First-principles data

| compound | symmetry | theory | result |
|---|---|---|---|
| ScCu₅Zn₂ | P4/mmm | DFT-r2SCAN | elastic tensor component C11 215 GPa; elastic tensor component C12 43.5 GPa; elastic tensor component C13 110 GPa; elastic tensor component C33 143 GPa; elastic tensor component C44 73.9 GPa; elastic tensor component C66 17.0 GPa |
| Y₂HfN₃ | Immm | DFT-r2SCAN | C_abs/V of a small sphere in water (400–700 nm) 16 μm²/μm³; C_abs/V of a small sphere in water (700–1350 nm) 29 μm²/μm³ |
| VWB₃ | Cmcm | DFT-r2SCAN | V-site Vzz 1.64 ×10²¹ V/m²; vanadium electric field gradient (EFG) asymmetry parameter 0.32; magnitude of the V quadrupole coupling constant 2.06 MHz; highest NQR transition frequency for V 0.437 MHz; W-site Vzz -6.62 ×10²¹ V/m²; tungsten electric field gradient (EFG) asymmetry parameter 0.15 |
| BaMg₂Pd₂Ga₂ | R3̄m | DFT-r2SCAN | plasma frequency ωp 4.79 eV; Fermi velocity vF (rms) 6.01 ×10⁵ m/s; product of electrical resistivity ρ and carrier mean free path λ 13.9 ×10⁻¹⁶ Ω m²; minimum plasma frequency 2.91 eV; maximum plasma energy ħω_p 5.49 eV; ρ × λ (best axis) 11.0 ×10⁻¹⁶ Ω m² |
| Rb₂HgPdBr₆ | I4/mmm | r²SCAN+rVV10 | average electron effective mass 0.40 m0 |
| MgMo₃S₄ | P1̄ | DFT-HSE06 | computed electronic band gap 1.89 eV |
| Ru5PdGa6 | Immm | DFT-r2SCAN | volume per atom 13.6 Å3/atom |
| Pr3Pt3Sb4 | I-43d | DFT-r2SCAN | CIELAB lightness L* 71; CIE a* -5; CIELAB b* 0.00; colour coordinate C* (CIELAB) 5 |
| Nd₄Si₂O₇S₃ | I4₁/amd | DFT-r2SCAN | in-plane (ab) hole effective mass 24 m0; hole effective mass along c 8.1 m0 |
| ScFe₂P₂ | I4/mmm | DFT-r2SCAN | Sc 3d projected DOS at the Fermi level (states/eV per Sc atom) 0.48; Fe 3d projected DOS at the Fermi level (states/eV per Fe atom) 0.68; P 3p projected DOS at the Fermi level (states/eV per P atom) 0.10 |
| YHfCu | I4/mmm | DFT-r2SCAN | density of states at the Fermi energy 0.38 per eV per atom |
| Rb2FeP2O6 | C2/m | r²SCAN+U | average electron effective mass 14.00 m0 |
| Y₂NiIrIn₄ | Amm2 | DFT-r2SCAN | average net Bader charge per Y atom 1.66 e; average net Bader charge per Ni atom -0.94 e; average net Bader charge per Ir atom -1.75 e; average net Bader charge per In atom -0.16 e |
| TlIn₂CrCl₆ | P2₁/c | r²SCAN+U+rVV10 | Cr–Cl nearest-neighbor distance 2.36 Å; In–Cl nearest-neighbor distance 2.96 Å; Tl–Cl nearest-neighbor distance 3.11 Å |
| BaPdTlPb | Cmc2₁ | DFT-r2SCAN | bare Drude plasma energy 3.77 eV; minimum unscreened plasma energy over polarizations 3.60 eV; lowest volume plasmon energy Ep 10.10 eV; percentage of solar radiation absorbed by an opaque slab 45 %; luminous transmittance of a 10 nm thick film 26 %; hyperbolic bandwidth 0.00 eV |
| Cs₂RbSb₂Cl₉ | P3̄m1 | r²SCAN+rVV10 | in-plane (ab) hole effective mass 1.7 m0; hole effective mass along c 0.53 m0 |